Computed values

Ag-Cu compound Ag4Cu5 (P3m1, No. 156), Mg dopant on an Ag site (Mg_Ag) (site 2 of 4), x_Mg = 25% by GGA-PBEsol => N(E) within ~0.4 eV of E_F 0.300 states/eV per atom
Ta-Mo-W compound Ta12MoW5 (Cm, No. 8), middle dopant pair by r2SCAN+SOC => N(E) within ~0.4 eV of E_F 0.937 states/eV per atom
strontium palladium nickel arsenide Sr2PdNi3As4 (P-4m2, No. 115) by r²SCAN => N(E) within ~0.4 eV of E_F 0.580 states/eV per atom
lanthanum ruthenium telluride La3RuTe2 (I4/mmm, No. 139) by MS-PBEl => N(E) within ~0.4 eV of E_F 0.445 states/eV per atom
La2AsTe (R-3m, No. 166), Pb dopant on an As site (Pb_As), x_Pb = 25% by OFR2 => N(E) within ~0.4 eV of E_F 0.419 states/eV per atom
potassium rhenium bromide KReBr6 (R-3, No. 148) by GGA-PBEsol => N(E) within ~0.4 eV of E_F 0.467 states/eV per atom, near-E_F spin polarization 81.79 %, largest local spin magnetic moment μ_spin 1.539 μ_B
Ba-Cd compound Ba2Cd (I4/mmm, No. 139), Sn dopant on a Cd site (Sn_Cd), substituted fraction x = 1/9 by GGA-PBEsol => N(E) within ~0.4 eV of E_F 0.989 states/eV per atom
tantalum tungsten molybdenum selenide TaW2MoSe8 (Cm, No. 8), neutral W vacancy (V_W) (site 1 of 2), 24-atom host supercell by rev-vdW-DF2 (remark: doubtful: the average over energy may be far from the value at the Fermi level itself, and can even change the other way) => N(E) within ~0.4 eV of E_F 0.415 states/eV per atom
Mg-Bi compound Mg8Bi (I4/mmm, No. 139), neutral Bi vacancy (V_Bi), 72-atom host supercell by HSE => N(E) within ~0.4 eV of E_F 0.360 states/eV per atom
La2Ni2GeSi (P4mm, No. 99), Ga dopant on a Si site (Ga_Si), substituted fraction x = 1/4 by r2SCAN+rVV10 => N(E) within ~0.4 eV of E_F 0.730 states/eV per atom
Rb-Hg compound Rb5Hg19 (I4/m, No. 87), neutral Hg self-interstitial (Hg_i), 24-atom host supercell by v2-sregTM => N(E) within ~0.4 eV of E_F 0.389 states/eV per atom
Hf-Pt-Al-Ga compound Hf2Pt12AlGa (I4/mmm, No. 139) by r2SCAN+SOC => N(E) within ~0.4 eV of E_F 0.464 states/eV per atom, excess enthalpy over a mechanical mixture of P4/mmm HfPt6Ga and P4/mmm HfPt6Al 0.687 meV atom⁻¹